{"compound": "Ag1 Ca1", "space_group": "Cmcm", "method": "DFT (r2SCAN)", "net magnetic moment μ [μ_B/atom]": 0.00}
{"compound": "Ba3 Fe2 O6", "space_group": "I4/mmm", "method": "r2SCANh", "net magnetic moment μ [μ_B/atom]": 0.00}
{"compound": "Al1 Fe1 Mn7 Ta3", "space_group": "P3m1", "method": "DFT (r2SCAN)", "remark": "the magnetic order is undecided", "net magnetic moment μ [μ_B/atom]": 0.74}
{"compound": "As2 Ca2 Mg2 O1", "space_group": "I4/mmm", "method": "r2SCAN+rVV10", "net magnetic moment μ [μ_B/atom]": 0.00}
{"compound": "Li₂SO₄·H₂O", "space_group": "P2₁", "method": "r2SCAN+rVV10", "net magnetic moment μ [μ_B/atom]": 0.00}
{"compound": "C3 Hf2 Ti1", "space_group": "Immm", "method": "DFT (r2SCAN)", "net magnetic moment μ [μ_B/atom]": 0.00}
{"compound": "Ba1 I3 K1", "space_group": "R3c", "method": "r2SCAN+rVV10", "net magnetic moment μ [μ_B/atom]": 0.00}
{"compound": "Ge1 In2 Se1", "space_group": "I4̄2d", "method": "r2SCAN+rVV10", "net magnetic moment μ [μ_B/atom]": 0.00}
{"compound": "Pd1 Sb1 Sc1", "space_group": "P6₃/mmc", "method": "DFT (r2SCAN)", "net magnetic moment μ [μ_B/atom]": 0.00}
{"compound": "B6 Ti5", "space_group": "Cmmm", "method": "DFT (r2SCAN)", "net magnetic moment μ [μ_B/atom]": 0.00}
{"compound": "In2 Te6 Zr3", "space_group": "C2/m", "method": "r2SCAN+rVV10", "net magnetic moment μ [μ_B/atom]": 0.00}
{"compound": "H4 Mg3 O5", "space_group": "P3̄m1", "method": "rev-vdW-DF2", "net magnetic moment μ [μ_B/atom]": 0.00}
{"compound": "Hf₂TlC MAX phase", "method": "DFT (r2SCAN)", "net magnetic moment μ [μ_B/atom]": 0.00}
{"compound": "CuAl2-type Ta₂Ni", "method": "DFT (r2SCAN)", "net magnetic moment μ [μ_B/atom]": 0.00}
{"compound": "Heusler Pd₂TiAl", "method": "DFT (r2SCAN)", "net magnetic moment μ [μ_B/atom]": 0.00}
{"compound": "F5 Li2 V1", "space_group": "C2/c", "method": "r2SCAN+U", "net magnetic moment μ [μ_B/atom]": 0.00}